Simulation summary

r2SCAN gives orthorhombic Ta6Mo5Si (Immm, #71) a mean Bader basin volume (Ta) of 15.3 Å³, a mean Bader basin volume (Mo) of 17.6 Å³ and a mean Bader basin volume (Si) of 17.9 Å³. r2SCAN predicts that trigonal SrBiTaO6 (P-31c, #163) has a mean Bader basin volume (Sr) of 18.1 Å³, a mean Bader basin volume (Bi) of 12.8 Å³, a mean Bader basin volume (Ta) of 9.1 Å³ and a mean Bader basin volume (O) of 16.3 Å³. r2SCAN+U predicts that AgCrF4 (P21/c) has a mean Bader basin volume (Ag) of 19.6 Å³, a mean Bader basin volume (Cr) of 7.5 Å³ and a mean Bader basin volume (F) of 12.5 Å³. r2SCAN gives orthorhombic Ta5Al (Cmmm, #65) a mean Bader basin volume (Ta) of 18.3 Å³ and a mean Bader basin volume (Al) of 14.4 Å³. r2SCAN+rVV10 predicts that tetragonal TaOF3 (tantalum oxytrifluoride) (P42/mnm, #136) has a mean Bader basin volume (Ta) of 9.1 Å³, a mean Bader basin volume (O) of 14.2 Å³ and a mean Bader basin volume (F) of 14.2 Å³. r2SCAN+rVV10 predicts that orthorhombic C4H4N2O10V4Zn (Cmcm, #63) has a mean Bader basin volume (Zn) of 8.5 Å³, a mean Bader basin volume (V) of 7.6 Å³, a mean Bader basin volume (C) of 9.8 Å³, a mean Bader basin volume (O) of 15.6 Å³, a mean Bader basin volume (N) of 13.0 Å³ and a mean Bader basin volume (H) of 5.2 Å³. r2SCAN predicts that La6PdAg2 (Amm2) has a mean Bader basin volume (La) of 29.7 Å³, a mean Bader basin volume (Pd) of 29.5 Å³ and a mean Bader basin volume (Ag) of 33.5 Å³. r2SCAN gives tetragonal BaMg4Ag2 (P42/mnm, #136) a mean Bader basin volume (Ba) of 29.3 Å³, a mean Bader basin volume (Mg) of 12.3 Å³ and a mean Bader basin volume (Ag) of 48.0 Å³. r2SCAN predicts that monoclinic Ba2PtGe (P21/m, #11) has a mean Bader basin volume (Ba) of 30.3 Å³, a mean Bader basin volume (Pt) of 34.7 Å³ and a mean Bader basin volume (Ge) of 31.9 Å³. r2SCAN predicts that triclinic Na3CaB5O10 (P-1, #2) has a mean Bader basin volume (Na) of 9.1 Å³, a mean Bader basin volume (Ca) of 11.9 Å³, a mean Bader basin volume (B) of 1.6 Å³ and a mean Bader basin volume (O) of 17.3 Å³. r2SCAN predicts that monoclinic Ca3Pu2TaN6 (C2/m, #12) has a mean Bader basin volume (Ca) of 12.1 Å³, a mean Bader basin volume (Pu) of 16.9 Å³, a mean Bader basin volume (Ta) of 10.7 Å³ and a mean Bader basin volume (N) of 14.7 Å³. r2SCAN predicts that tetragonal MnFeRu4Ga2 (P4/mmm, #123) has a mean Bader basin volume (Mn) of 9.7 Å³, a mean Bader basin volume (Fe) of 10.0 Å³, a mean Bader basin volume (Ru) of 16.0 Å³ and a mean Bader basin volume (Ga) of 11.0 Å³.